Computed values

compound, system, functional, remark, result
clean (100) surface of TiN, "Cl atom (bonded to Ti of the surface; one of 2 alike) of the adsorbed product of the step TiCl3* → TiCl2* + Cl* (earlier: TiCl4 dissociates at its bond to Cl), coverage 0.86 per nm²", PBEsol ΔSCF on r²SCAN+rVV10 geometries, "its lab check passed, but had no case like this; the product may have lower forms", "Cl 2p3/2 binding energy (referenced to the Fermi level, calibrated to one measured line) 197.91 eV"
"aminated monoclinic HfO2(001) slab with 3.8 NH2 and 3.8 OH per nm², both in bridge sites", "Cl atom (bonded to N of the surface) of reacted Cl2 (split into Cl (on Hf) and Cl (on N)), coverage 0.95 per nm²", HSE06 ΔSCF on r²SCAN+rVV10 geometries, "its lab check passed, but had no case like this; the surface is metastable, as it has a lower form; other products may be lower; less sure, as electrons probably drifted into a level that the hole pulls down", "Cl 2p3/2 core-level binding energy (CLBE, from the surface's pre-adsorption vacuum level, aligned to one measured peak) 204.46 eV"